Computed values

formula  symmetry  case  functional  remark  result
S diffusion along the Σ7 (321)[-111] symmetric tilt grain boundary in fcc Ir  -  -  PBEsol  the same calculation in r2SCAN missed its lab check  sum of migration energy along [-111] and any defect formation energy 2.26 eV; sum of migration energy along [1-45] and any defect formation energy 2.81 eV; activation energy in the easiest direction minus the bulk value -0.76 eV; Ea,gb(min) − Ea,bulk + ΔE_seg -2.79 eV
Zn2SnO4  P4122  interstitial Ag  HSE06  a lower state may be missing; this method missed its lab check  lowest stable charge state q 0.00 e
HfZrO4  #7  complex formed by yttrium on the hafnium site and tungsten on the hafnium site, polar orthorhombic phase, Hf and Zr in alternate (001) planes, charge -1, spin 1, about C1 symmetry, nucleus: Zr with 7 O at 2.04 to 2.31 Å, 3.43 Å from the atom with the most spin  r²SCAN on HSE06 geometries  -  Voronoi spin population of the atom 0.009 electrons
Cu-for-Co substitution at the Σ9 (221)[1-10] symmetric tilt grain boundary in CaF2-structured CoSi2  -  1.27 nm² per solute atom  PBEsol  not checked against measurements  segregation energy at the most stable site, relative to a substitutional site in bulk CoSi2 (negative = favorable segregation) -0.07 eV
Al-adatom-stabilized clean AlN(000-1)-(2×2) surface  -  reaction CBr4(g) → CBr3* + Br* (dissociative adsorption; CBr3 goes to the Al adatom and Br to the N rest atom) at an adatom and the nearest rest atom (bare Al and bare N), surface cell area 1.00 nm²  HSE06-D3(BJ)//r²SCAN+rVV10  not checked against measurements  product energy referenced to the separated reactants -2.98 eV
Q³ α-cristobalite SiO2(101) surface (4.9 SiOH nm⁻²)  -  band of the bend of OH bonded to Si (the higher in wavenumber of 2 such; one mode per cell) at the reacting site before the step O-Ru(C5H5)* + H2O + H2O → O-Ru(OH)* + CpH + H2O (earlier: RuCp2 binds at O-H and loses Cp as CpH), 1.6 nm² supercell  PBEsol  not checked against measurements  integrated IR absorption intensity per cell, polarised along the surface normal 34 km/mol
cubic La2O3  #206  silicon on the oxygen site  r2SCAN  this charge state isn't settled  distance between Si and its nearest neighbor O in the +6 charge state 1.63 Å; displacement of Si from the lattice site in charge state +6 2.54 Å; distance between Si and its nearest neighbor O in the +5 charge state 1.64 Å; displacement of Si from the lattice site in charge state +5 2.59 Å; distance between Si and its nearest neighbor O in the +4 charge state 1.69 Å; displacement of Si from the lattice site in charge state +4 2.56 Å
monoclinic ZrO2  #14  complex formed by a vacancy on the oxygen sublattice and titanium on the zirconium site, charge 0, spin 1, on the O site with 3 Zr at a mean 2.09 Å, about C1 symmetry, nucleus: O with 4 Zr at 2.10 to 2.28 Å, 4.92 Å from the atom with the most spin  PBEsol on HSE06 geometries  the sign means little, as η is near 1  quadrupolar coupling constant χ of oxygen-17 0.64 MHz
3C-GaP  -  complex formed by a vacancy on the phosphorus sublattice and magnesium on the gallium site, charge +1, spin 1/2, about C3v symmetry, nucleus: Mg with 3 P at 2.46 Å, part of the defect, 3.95 Å from the atom with the most spin  HSE06  this charge is never the stable one; the isotropic part lacks core polarization  smallest-magnitude principal value of the ²⁵Mg hyperfine tensor -3.67 MHz; ²⁵Mg A-tensor eigenvalue ranked second by absolute value -3.67 MHz; ²⁵Mg principal hyperfine coupling constant of largest magnitude -7.86 MHz
Al-terminated Al3Ti(110) with subsurface interstitial Si  -  most stable subsurface site at depths of 2.15 to 5 Å, 1.4 Si per nm²  RPBE on rescaled rev-vdW-DF2 geometries  the same calculation in rev-vdW-DF2 missed its lab check on pure metals; metastable, as a structure with a displaced host atom lies over 1 eV lower  absorption energy (Si taken from solid Si, negative if exothermic) 1.37 eV
hydroxylated monoclinic HfO2(-111), with 2.3 terminal OH and 2.3 bridging OH per nm²  -  surface O atom (bonded to 3 Hf, and to Ti of the adsorbate; 1.2 Å below the adsorbate-free surface's top heavy atom) beside intact adsorbed Ti(OiPr)4, coverage 0.57 per nm²  r²SCAN on r²SCAN+rVV10 geometries  -  net Bader charge of the oxygen atom in the ground state -1.33 e; Bader charge on core-ionised O, counting the hole's positive charge -0.82 e
amorphous GaZnO_x (Ga/Zn = 1/1)  -  O vacancy holding one H (charge 0; as H on metal; the missing O was bonded to 2 Ga and 1 Zn; nearest metals Ga at 1.8 Å, Ga at 1.8 Å, Ga at 3.5 Å, Zn at 3.6 Å and Zn at 3.6 Å)  HSE06  not checked against measurements; a learned potential made the glass  ΔE vs. the mean of the q+1 and q−1 charge states (state q never stable if ΔE > 0) 0.73 eV
glassy WO3  -  reaction W-O + HF → W-F + H-O of one molecule with one W-O bond, attack on W bonded to 6 O, cleaving one typical 1.93 Å bond to O that bridges 2 W at 109°  PBE0-D3(BJ) on r²SCAN+rVV10 geometries  barely checked against measurements; a learned potential made the glass; its cells are open ones, with large voids; probably about 0.2 eV too low, to judge by coupled cluster on molecules; the search is unsure in glasses with a metal; the attacked bond doesn't fully break  TS energy (relative to the isolated molecule and bare glass) 0.59 eV; barrier height from the molecule's lowest-energy configuration adjacent to the bond 0.98 eV
reaction Zr(CH3)2Cp2* → Zr(CH3)2(Cp)* + (Cp)* on Al-terminated D023-ZrAl3(110)  -  -  RPBE//rev-vdW-DF2  this method puts whole depositions too far uphill  reaction energy at infinite separation of the adsorbed species -0.30 eV
amorphous In-Ga-Zn-O (In:Ga:Zn = 3:1:1)  -  O atom (bonded to 1 In, 1 Ga and 2 Zn; 3.28 Å from the defect) at an O vacancy (charge 0; the missing O was bonded to 2 In and 2 Zn; nearest metals In at 1.6 Å, In at 1.8 Å, Zn at 2.3 Å, Zn at 2.5 Å and Zn at 3.2 Å)  r2SCAN  not checked against measurements; a learned potential made the glass; includes a lasting rearrangement of the glass; with the core hole its sign may differ  O 1s binding energy shift in the initial-state approximation, relative to the O mean in the pristine film 0.59 eV; O 1s BE shift (initial state only, same atom, defective minus pristine) 0.20 eV
bixbyite In2O3  #206  complex formed by zinc on the indium site and titanium on the indium site, charge +1, spin 1/2, on the In site with 6 O at a mean 2.19 Å and the In site with 6 O at a mean 2.19 Å, about C1 symmetry, nucleus: Ti with 6 O at 1.88 to 2.16 Å, part of the defect, 5.7 Å from the atom with the most spin  DD-PBE0 on HSE06 geometries  transition-metal guests' couplings missed their lab check; a lower, rearranged state exists  ⁴⁷Ti isotropic hyperfine coupling constant 0.03 MHz; axial component of the ⁴⁷Ti hyperfine tensor, (A∥ − a_iso)/2 -0.02 MHz
the reaction CH3OH* → CH3* + OH* on Mo(321) precovered with 1.2 PhEt per nm²  -  1.67 nm² cell, PhEt: ethylbenzene  harmonic transition-state theory on rev-vdW-DF2  this method missed its lab check on clean surfaces' barriers  log10 k_fwd (s⁻¹) at 200 °C 5.5; log10 k_fwd (s⁻¹) at 300 °C 6.8; log10 k_fwd (s⁻¹) at 400 °C 7.7; log10 of the backward rate constant in site⁻¹ s⁻¹ at 300 °C and unit coverages -14.9
elementary step SiHCl3* → SiHCl2* + Cl* on the Ni/Si-terminated NiSi(111) surface precovered by 1.9 Me-amd nm⁻²  -  1.54 nm² cell, Me-amd: N,N'-dimethylacetamidinate  rev-vdW-DF2  not checked against measurements; the layer rearranges into a higher form than its reference, and a lower one may exist; the search may have missed a lower arrangement of the layer  reaction energy at infinite separation of the adsorbed species -1.17 eV
the fcc Rh(111) / 4 atomic planes of bcc Nb(110) / fcc Rh(111) junction  -  listed from the bottom up, matched at 11:9:11 surface cells, strained by up to 0.4%, each crystal's close-packed rows turned from the last one's by 5° then 5°, the two leads aligned  r2SCAN  an idealized interface  net Bader charge per unit area of the lower Rh -5.9 e/nm²; niobium net Bader charge per unit area 11.8 e/nm²; net Bader charge of the upper Rh normalised to interface area -5.9 e/nm²
Hf-O bond breaking by acid hydrolysis (H3O⁺, aqueous) in the Hf(OH)3-OHf(OH)3 cluster model of HfO2  -  explicit solvation by 2 extra waters, 1 molar etchant, hydrolytic mechanism  ωB97M-V/C-PCM//B3LYP-D4  this method missed its lab check; the change with temperature is unreliable; the metal has fewer neighbors than in many solids, so may react far more easily than its film; the metal may hold too few waters; ωB97M-V's barriers on metals are below measured ones; forms with a further bridge, which can be much lower, were left out  per-bond log10 TST rate (rate in s⁻¹) for 1 M etchant at T = 80 °C 3.8; per-bond log10 TST rate (rate in s⁻¹) for 1 M etchant at T = 160 °C 5.6
the aqueous cleavage of the Ge-O bond of Ge(OH)3-OSiH3 (a cluster model of SiGe's oxide) by water  -  1 further explicit water, in pure water, associative path  r²SCAN-D4/SMD//B3LYP-D4  this method missed its lab check  Gibbs energy of activation at 25 °C taken as the largest increase from the reactants or any preceding minimum 62.3 kJ mol⁻¹; log₁₀(k_TST/s⁻¹) per bond (pure H₂O, 25 °C) 1.9
third intermediate in the aqueous cleavage of the Zr-O bond of Zr(OH)F2-OZr(OH)3 (a cluster model of ZrO2) by H2O2 (keeping its O-O bond)  -  3 further explicit waters, etchant at 1 mol/L, a path on which the metal first binds the new group; at this point: with the bond whole and a new group other than water on the metal  B3LYP-D4/C-PCM  -  Zr-O bond distance (bond to the leaving group) 2.178 Å
HBr-mediated Mo–O bond scission in the MoO3 model cluster MoO2(OH)-OMoO2OH in water  -  3 extra explicit H2O, [preassociated etchant] = 1 M, via initial coordination of the entering group to the metal  r²SCAN-D4/SMD//B3LYP-D4  this method missed its lab check; the vibrations don't confirm a saddle; includes the metal's uptake of water; the metal may hold too few waters; forms with a further bridge, which can be much lower, were left out  relative free energy of TS2 at 25 °C (Mo-O cleavage, separated reactants taken as zero) 42.2 kJ mol⁻¹
rutile GeO2  -  nitrogen on the oxygen site, total magnetic moment 1 μB for q = 0 and 0 μB for q = -1  DD-r²SCAN  -  offset ΔQ of the potential energy curve minima for charge states 0 and -1 1.77 amu^½ Å; ΔR_max between charge states 0 and -1 0.14 Å
glassy Y2Si2O7  -  reaction Si-O + NH3 → Si-NH2 + H-O of one molecule with one Si-O bond, in the product, for one typical 1.64 Å Si–O bond, with the attacked Si bonded to 4 O and the leaving O to 2 Si and 1 Y at 101° and 121° to the bond  r²SCAN+rVV10  a learned potential made the glass; other bonds change too  r(Si_attacked–O_leaving) 3.24 Å; d(Si–N) between the attacked atom and the N from the molecule 1.72 Å; d(N_molecule–H_transferred) 3.02 Å; O(leaving)–H(transferred) distance 1.07 Å
the reaction Al(hfac)* → Al* + hfac* on Al-terminated θ-CuAl2(001) precovered with 8.2 F per nm²  -  1.83 nm² cell, hfac: hexafluoroacetylacetonate  rev-vdW-DF2  this method puts whole depositions too far uphill; the surface itself rearranges; the layer rearranges into a lower form than its reference; an adsorbed state may be short-lived; may include a further rebuilding of the surface  reaction energy at infinite separation of the adsorbed species -0.02 eV
perovskite-phase CaTiO3 with Sr occupying 2 of the Ca sites and Zr occupying 2 of the Ti sites in 8 formula units  -  single quasirandom supercell relaxed to zero stress, Cc, pseudocubic axes ordered a ≤ b ≤ c  r²SCAN+rVV10  not checked against measurements  lattice parameter along the a axis 3.871 Å; lattice parameter b 3.871 Å; c 3.944 Å; V per formula unit 59.09 Å3
slab of Si0.5Ge0.5(100)-(2×1) with each dimer atom's dangling bond saturated by one H and a further 6.5 O atoms adsorbed per nm²  -  removal of one surface atom as SiH2(g), surface unit cell of 1.23 nm²  rev-vdW-DF2//r²SCAN+rVV10  not checked against measurements; a rebuilt layer, which a real surface needn't reach; an upper bound; one random arrangement of the alloy  energy of removal at the most favourable site found, using surface ligands where any are needed 4.31 eV
adsorbed Ni monomer on clean α-Al2O3(0001)  -  -  transition-state theory on PBEsol with r²SCAN+rVV10's prefactor  the same calculation in r2SCAN+rVV10 missed its lab check on barriers; functionals disagree on its spin  single-path hopping rate in the most favourable direction at 25 °C 1.2e+06 s⁻¹; single-path hopping rate in the most favourable direction at 100 °C 2.6e+07 s⁻¹; single-path hopping rate in the most favourable direction at 250 °C 8.2e+08 s⁻¹; single-path hopping rate in the most favourable direction at 400 °C 5.6e+09 s⁻¹
monoclinic HfO2(001) slab supported on non-crystalline SiO2  -  O atom (bonded to 1 Si at 1.58 Å and 1 Hf at 2.03 Å with an angle of 114°; 3.2 Å from the defect's centre; 0.3 Å into the amorphous SiO2 from the interface) at an O vacancy with 2 Al in place of 2 Hf beside it (charge 0; 1.3 Å into the monoclinic HfO2 from the interface) in a stack  HSE06 ΔSCF  atoms' shifts narrowly missed their lab check; one small model of the interface  ΔBE (O 1s, same atom, with defect minus without) -0.68 eV
thermal (plasma-free) ALD of Rh on Rh(100), Rh(CH2CHCH2)(CO)2 + CH3OH chemistry  -  doses: 10 Pa for 2 s then 100 Pa for 10 s, with 5 s purges  a mean-field microkinetic model on r²SCAN+rVV10//rev-vdW-DF2 (worse than guessing on published processes)  this model missed its lab check; the model has no sink for the precursor's carbon, so any that stays limits growth; saturation is unsure, as dense layers rebuild the surface; no growth of Rh, with solid C favoured; that may be false, as this functional puts deposition too far uphill  net Rh loading per cycle at T = 100 °C 0.00 atoms/nm²; net Rh loading per cycle at T = 200 °C 0.00 atoms/nm²; net Rh loading per cycle at T = 300 °C 0.00 atoms/nm²; net Rh loading per cycle at T = 400 °C 0.00 atoms/nm²
amorphous InGaZnO4 with a surface OH density of 6.9 nm⁻²  -  band of the O-H stretch of weakly hydrogen-bonded OH bonded to Ga and W (one mode per cell) at the reacting site before the step O-H* + O-WF5* → (O)2WF4* + HF (earlier: WF6 binds at O-H and loses F as HF), 1.2 nm² supercell  PBEsol  such values missed their lab check in r2SCAN+rVV10; one small patch, and a learned potential made the glass  harmonic wavenumber 3515 cm^-1